At the ωB97M-V//r²SCAN+rVV10 with a CCSD(T) cluster correction level, the etch step (*O)3Si(OH) + HF(g) → (*O)3SiF + H2O(g) (HF replacing OH, with a neighbouring group of the surface as the proton's relay) on amorphous SiO<sub>2</sub> surface bearing 4.1 OH per square nanometre (starting geometry around one Si atom: Si-O bonds of 1.60, 1.63, 1.64 and 1.64 Å, in a cell of 1.45 nm²) (remark: r2SCAN+rVV10 missed its lab check on barriers; one patch of a glass that a learned potential made; one site of one small amorphous model; the surface is metastable, as it has a lower form) shows an E(TS) − E(adsorbed state) of 1.60 eV, an energy of the transition state relative to the isolated reactants of 1.07 eV and a reverse barrier from the adsorbed products of 1.60 eV. According to HSE06-D3(BJ)//r²SCAN+rVV10, the reaction O-[C6H11]* + MoCl5 → O-MoCl4* + [C6H11]Cl at a full inhibitor layer of 3-hexyne (bound by hexyne + H* → C6H11*; 2.5 per nm²) on a-HfO<sub>2</sub> slab with 6.7 surface OH per nm² (surface cell area 1.19 nm²) (remark: not checked against measurements; an unconfirmed saddle; one patch of a glass that a learned potential made; the adsorbed precursor is ionized, so this holds only at about one per cell) has a surface reaction barrier starting from the adsorbed state of 2.06 eV. At the rev-vdW-DF2//r²SCAN+rVV10 level, the reaction SiH4(g) → SiH3* + H* (dissociative adsorption) at neighbouring atoms of two dimers in one row (bare Si and bare Si) on 2×1 reconstruction of the clean Si(001) surface (2.36 nm² supercell) (remark: r2SCAN+rVV10 missed its lab check on barriers; a state with two lone dangling bonds may have a lower, spin-polarized form) shows a barrier height referenced to the adsorbed state of 0.40 eV, an apparent activation energy (TS relative to the separated reactants) of 0.02 eV, a reverse barrier of 1.75 eV and a maximum uphill energy along the reaction pathway, from any state to any later one of 0.40 eV. According to ωB97M-V//r²SCAN+rVV10 with a CCSD(T) cluster correction, the reaction N-H* + GaMe3 → N-GaMe2* + CH4 (first ligand exchange) on beta-Si<sub>3</sub>N<sub>4</sub> (0001) surface, 6.0 NH<sub>2</sub>/nm² + 6.0 NH/nm² (1.50 nm² supercell) (remark: r2SCAN+rVV10 missed its lab check on barriers) has a barrier height referenced to the adsorbed state of 1.59 eV, an apparent activation energy (TS relative to the separated reactants) of 0.48 eV and a reverse barrier from the adsorbed products of 1.63 eV.